| Compound | Space group | Case | Theory | Λ_median of heat-carrying phonons [nm] | Median group speed of heat-conducting phonon modes [km s⁻¹] | Median phonon scattering time for heat-carrying modes [ps] |
|---|---|---|---|---|---|---|
| dolomite-type BaSn(BO3)2 | - | at 600 K | DFT (r2SCAN) | 10 | 2.6 | 3.8 |
| Ba2SeF2 | I4/mmm, no. 139 | at 600 K | r2SCAN+rVV10 | 6.8 | 1.9 | 3.7 |
| Ga3AsSe3 | Cm, no. 8 | at 600 K | r2SCAN+rVV10 | 25 | 1.9 | 13 |
| Ti3GeO8 | C222, no. 21 | at 300 K | DFT (r2SCAN) | 41 | 3.8 | 8.7 |